Task: estimate the r2SCAN result for interstitial H at the core of the pure screw threading dislocation with b = [0001] in gallium nitride GaN in P6<sub>3</sub>mc (Burgers vector b = [0001], ξ ∥ [0001], most stable core structure found, defect spacing of 10.4 Å along the dislocation line).
Answer: H nearest-neighbour distance at the dislocation core (q = +1) 1.01 Å, q_Löwdin(H) at the dislocation core, defect charge q = +1 0.27 e, distance r from the core center, most stable site, charge state +1 1.6 Å and excess Voronoi volume of its most stable site in the clean dislocation core, for charge state +1 2.4 %

Q: What does PBEsol give for H interstitial at the 1/2⟨111⟩ edge dislocation in Nb in Im-3m (b = 1/2⟨111⟩, ξ ∥ ⟨112⟩, (110) glide plane, defect repeated periodically every 8.0 Å along the line)?
A: The shortest interatomic distance to H in the bulk crystal is 1.9 Å and the Löwdin charge of H in the bulk is -0.11 e.

Q: What does RPBE give for H interstitial at a prismatic ⟨a⟩ edge dislocation in Co in P6<sub>3</sub>/mmc (b = 1/3⟨11-20⟩, line direction [0001], slip plane (1-100), one defect per 8.2 Å of dislocation line)?
A: The shortest interatomic distance to H in the bulk crystal is 1.81 Å, the Löwdin charge of H in the bulk is -0.26 e and the m<sub>Hirshfeld</sub>(H) in the bulk is 0.01 μ_B.

Task: estimate the PBEsol result for H interstitial at the 60° 1/2⟨110⟩ dislocation in Al in Fm-3m (b = 1/2⟨110⟩, ξ ∥ ⟨110⟩, (111) glide plane, defect repeated periodically every 8.5 Å along the line).
Answer: d<sub>NN</sub>(H) at the dislocation core 1.86 Å, Löwdin charge on H at the dislocation core -0.08 e, core-centre distance of the minimum-energy site 4.5 Å and excess Voronoi volume of the lowest-energy site, evaluated in the undecorated dislocation core 2.3 %

Task: estimate the r2SCAN result for H interstitial at the Ga-core 30° Shockley partial dislocation in gallium arsenide GaAs in F-43m (Burgers vector 1/6⟨112⟩, line along ⟨110⟩, glide plane (111), core structure: glide set, with its core atoms paired along the line, one defect per 16.0 Å of line).
Answer: H nearest-neighbour distance at the dislocation core (q = +1) 1.69 Å, q_Löwdin(H) at the dislocation core, defect charge q = +1 -0.13 e, distance r from the core center, most stable site, charge state +1 0.7 Å and excess Voronoi volume of its most stable site in the clean dislocation core, for charge state +1 -0.2 %

Q: What does PBEsol give for H interstitial at the 1/2⟨110⟩ edge dislocation in Ir in Fm-3m (b = 1/2⟨110⟩, ξ ∥ ⟨112⟩, (111) glide plane, defect repeated periodically every 9.4 Å along the line)?
A: The shortest interatomic distance to H in the bulk crystal is 1.95 Å and the Löwdin charge of H in the bulk is -0.09 e.

Task: estimate the PBEsol result for H interstitial at the 60° 1/2⟨110⟩ dislocation in Rh in Fm-3m (b = 1/2⟨110⟩, ξ ∥ ⟨110⟩, (111) glide plane, defect repeated periodically every 8.0 Å along the line).
Answer: d<sub>NN</sub>(H) at the dislocation core 1.88 Å, Löwdin charge on H at the dislocation core -0.12 e, core-centre distance of the minimum-energy site 4.8 Å and excess Voronoi volume of the lowest-energy site, evaluated in the undecorated dislocation core 5.6 %